## PbSnZn2S4 [R3m]
PBEsol results
electronic DOS in a window of about ±0.2 eV centered on the Fermi energy: 0.083 states/eV per atom